Ga2AlN2P (Imm2), (100) surface, 10.2 Å film
functional: PBEsol+D3(BJ)
conduction band minimum below the vacuum level: 3.79 eV

Nb$_{4}$AlC$_{2}$P (P$\bar{6}$m2), Al$_\text{Nb}^{0}$ (site 1 of 2), 32-site supercell, all Δμ = 0 relative to the elemental phases
functional: DFT-LDA
remark: doubtful: it includes the strain energy of another functional's geometry
energy of formation: 2.56 eV

Rb2MnI6 (Fm-3m), (111) surface, 19.2 Å film
functional: r²SCAN
E$_{surf}$: 0.08 J/m2

CuGaSi2O6 (R3), neutral O vacancy (next to 1 Ga and 2 Si), 40-atom cell
functional: HSE
computed width of the largest electronic gap close to E$_{F}$: 2.850 eV
computed HOMO-LUMO gap: 2.850 eV

TaNb$_{4}$CN$_{4}$ (I4mm), V$_\text{N}^{0}$ (site 4 of 4), supercell size: 50 atoms
functional: r²SCAN
remark: doubtful: the average over energy may be far from the value at the Fermi level itself, and can even change the other way
N(E) within ~0.4 eV of E$_{F}$: 0.358 states/eV per atom

Nb$_{2}$Mo (I4/mmm)
functional: r²SCAN
lattice parameter a: 3.233 Å
cell parameter along the c axis: 9.823 Å
ρ$_{calc}$: 9.113 g/cm3
mean nearest-neighbor separation: 2.777 Å
shortest nearest-neighbor distance: 2.777 Å

Sc$_{6}$Sn$_{2}$O (P$\bar{3}$m1), H$_\text{i}^{0}$, 27-site supercell, all Δμ = 0 relative to the elemental phases
functional: PET-MAD-S 1.6 (machine-learned potential)
energy of formation: -0.48 eV

Fe4Pt5 (I4/mmm)
functional: r2SCAN+rVV10
remark: doubtful: it includes the strain energy of another functional's geometry
formation energy: -0.24 eV/atom

NbGe$_{2}$ (niobium digermanide) (P6$_{4}$22), V$_\text{Ge}^{0}$, 27-atom host supercell, Ge-rich regime
functional: HSE
remark: doubtful: it includes the strain energy of another functional's geometry
energy of formation: 1.91 eV

Rb2SnBrCl5 (I4mm)
functional: GGA-PBEsol
average electron effective mass: 0.44 m_0

MgLaSb$_{2}$ (P4/nmm), La$_\text{i}^{0}$, supercell size: 64 atoms
functional: OFR2
N(E) within ~0.4 eV of E$_{F}$: 0.464 states/eV per atom

CuIn$_{2}$PSe$_{2}$ (100) surface (I$\bar{4}$m2), film thickness 4.1 Å
functional: r2SCAN+SOC
E$_{surf}$: 0.44 J/m2

Ta$_{2}$VFe$_{3}$ (R$\bar{3}$m), Mn$_\text{V}$, 1-in-4 replacement
functional: PET-OMat-S (machine-learned potential)
substitution energy E$_{sub}$: 0.13 eV

Cd5S2SeTe2 (Cm), (010) surface, 6.5 Å film
functional: GGA-PBEsol
ionization potential (IP): 5.52 eV

intermetallic Zr2Pt2AlBi (Fdd2, orthorhombic), Au_Pt center, 1 in every 8 substituted
functional: MACE-MPA-0 (machine-learned potential)
substitution energy E$_{sub}$: 1.51 eV

LaYTl$_{2}$S$_{4}$ (P2/m), As$_\text{S}$ (next to 2 La, 3 Tl and 1 Y), 1-in-16 replacement
functional: r²SCAN
lattice parameter a: 7.220 Å
b lattice parameter: 4.158 Å
cell parameter along the c axis: 7.816 Å
average distance from the dopant site to its 6 nearest neighbors: 3.029 Å
ΔV$_{atom}$/V$_{atom}$: 0.255 %

NpAl$_{3}$ (Pm$\bar{3}$m), Ca$_\text{Np}$, 1-in-8 replacement
functional: r²SCAN
remark: not the ground state
N(E) within ~0.4 eV of E$_{F}$: 0.834 states/eV per atom
spin polarization around the Fermi energy: 46.84 %
total magnetic moment per cell: 27.21 μ_B
maximum local spin moment: 3.454 μ_B

SnPtO$_{4}$ (P2/m), V$_\text{O}^{0}$ (next to 2 Pt and 1 Sn), supercell size: 24 atoms
functional: BLYP
computed width of the largest electronic gap close to E$_{F}$: 0.355 eV
computed HOMO-LUMO gap: 0.355 eV

Hf$_{2}$ZrTiN$_{4}$ (11$\bar{2}$0) surface (R$\bar{3}$m), film thickness 7.9 Å
functional: r²SCAN
computed E$_{g}$: 0.00 eV

TaNb2WS8 (P-6m2), neutral Ta vacancy, 48-atom cell
functional: MS0
N(E) within ~0.4 eV of E$_{F}$: 0.486 states/eV per atom

Na$_{2}$AcYSe$_{4}$ (P2/m), Ac$_\text{Y}^{0}$, 32-site supercell, all Δμ = 0 relative to the elemental phases
functional: r²SCAN
energy of formation: -0.09 eV

HfPd$_{6}$Zn$_{5}$ (Cmmm)
functional: r2SCAN+SOC
computed E$_{g}$: 0.00 eV

InAl$_{3}$As$_{4}$ (I2$_{1}$2$_{1}$2$_{1}$), As$_\text{In}^{0}$, supercell size: 32 atoms
functional: GGA-PBEsol
computed HOMO-LUMO gap: 0.000 eV

PtSnTe (Pca2$_{1}$), Pt$_\text{Te}^{0}$, supercell size: 24 atoms
functional: r²SCAN
mean outward displacement of first-shell atoms from the defect site: -0.067 Å
greatest distance moved by any host atom: 0.233 Å